Computed values

crystal & symmetry & system & method & remark & result \\
\hline
YMgZnAl & F-43m & under 1.5 GPa pressure & DFT-PBEsol & - & lowest zone-center optical phonon frequency (negative if imaginary) 140.6 cm⁻¹ \\
ScIn2Al & P4/mmm & - & optB88-vdW & - & lowest zone-center optical phonon frequency (negative if imaginary) 76.12 cm⁻¹ \\
Al7As6Sb & R3m & - & DFT (r2SCAN) & - & lowest zone-center optical phonon frequency (negative if imaginary) 39.09 cm⁻¹; lattice thermal conductivity at 300 K, averaged over x, y and z 49.63 W/(m·K); κ_lat ⊥ c at 300 K 58.87 W/(m·K); phonon thermal conductivity along the c-axis at 300 K 31.15 W/(m·K); κ_l,avg (300 K, no isotope scattering) 49.98 W/(m·K) \\
MgZn3S4 & P-43m & - & DFT (LDA) & - & lowest zone-center optical phonon frequency (negative if imaginary) 90.11 cm⁻¹; mean electronic dielectric constant ε_∞ 5.640; zero-frequency electronic refractive index (directional average) 2.375; birefringence (n_e − n_o) 0.000 \\
Ni4NbV3 & I4/mmm & - & SevenNet-0 (machine-learned potential) & - & lowest zone-center optical phonon frequency (negative if imaginary) -26.36 cm⁻¹ \\
LaCu2Al & P63/mmc & - & PET-OMat-S (machine-learned potential) & - & lowest zone-center optical phonon frequency (negative if imaginary) 61.42 cm⁻¹ \\
KF2 & I4/mmm & - & hybrid DFT (HSE06) & - & lowest zone-center optical phonon frequency (negative if imaginary) -201.8 cm⁻¹ \\
RbY2TlS4 & P-6m2 & - & BEEF-vdW & - & lowest zone-center optical phonon frequency (negative if imaginary) 37.17 cm⁻¹ \\
RuPtO4 & Cmmm & at 2 GPa & DFT (r2SCAN) & doubtful & lowest zone-center optical phonon frequency (negative if imaginary) 111.6 cm⁻¹ \\
In2Al2As3Sb & R3m & - & DFT (r2SCAN) & - & lowest zone-center optical phonon frequency (negative if imaginary) 31.72 cm⁻¹ \\
Co & Pm-3n & - & HSE12 & doubtful: the run may have ended in a false, metastable or unconverged electronic or spin state & lowest zone-center optical phonon frequency (negative if imaginary) -567.3 cm⁻¹ \\
CaCu2Ag2 & I4/mmm & - & DFT-PBEsol & - & lowest zone-center optical phonon frequency (negative if imaginary) 103.7 cm⁻¹; phonon resistivity ρ_ph perpendicular to c at T = 300 K 7.521 uOhm cm; phonon-limited resistivity along the c axis at 300 K 6.070 uOhm cm; dimensionless electron–phonon coupling λ_el-ph 0.193; electronic mean free path at T = 300 K 20.73 nm \\
SrAuZn2Sn & I4mm & - & HISS & - & lowest zone-center optical phonon frequency (negative if imaginary) 47.76 cm⁻¹ \\
MgAl2Se4 & I-42m & - & DFT (r2SCAN) & - & lowest zone-center optical phonon frequency (negative if imaginary) 93.89 cm⁻¹; mean electronic dielectric constant ε_∞ 4.946; zero-frequency electronic refractive index (directional average) 2.224; birefringence (n_e − n_o) -0.076 \\
CdVPd2 & P4/mmm & - & PET-OMAD-S (machine-learned potential) & - & lowest zone-center optical phonon frequency (negative if imaginary) 99.22 cm⁻¹ \\
CaCu2SiS4 & I-42m & - & optPBE-vdW & - & lowest zone-center optical phonon frequency (negative if imaginary) 55.37 cm⁻¹ \\